HSE gives Pt3Al (Pm-3m) (+1.6% biaxial strain in the (110) plane) a density of states within about 0.2 eV of the Fermi level of 0.499 states/eV per atom, a mean Fermi velocity of 5.357 10⁵ m/s, an energy relative to the unstrained cell of 9.424 meV/atom and a mean in-plane stress, positive in tension of 6.442 GPa.
vdW-DF-cx gives VBAsO (P4/nmm) a density of states within about 0.2 eV of the Fermi level of 0.435 states/eV per atom, a spin polarisation near the Fermi level of 86.03 % and a largest spin moment on one atom of 2.289 μB.